Computed values

Within DFT (PBEsol), Li2ReBr4Cl2 (P-1) (remark: not the ground state; doubtful: it includes the strain energy of another functional's geometry) is found to have a ΔE_mix vs. R-3 Li2ReCl6 and R-3 Li2ReBr6 of 3.091 meV atom⁻¹.